* InGaZnO4 (amorphous, quench rate = 270 K/ps), In atom (neighbours O at 2.07, 2.08, 2.09, 2.16 and 2.57 Å; nearest metal Zn at 3.03 Å; 3.21 Å from the defect) at interstitial H (charge +1; as a hydroxyl; nearest metals Ga at 2.3 Å, Ga at 2.5 Å, In at 3.2 Å, Ga at 3.4 Å and In at 3.5 Å): r²SCAN ΔSCF (remark: not checked against measurements; a learned potential made the glass; includes a lasting rearrangement of the glass; without the cell's charged background, about 0.2 eV higher per unit of positive charge) E_B(In 3d) − ⟨E_B(In 3d, defect-free film)⟩ 0.75 eV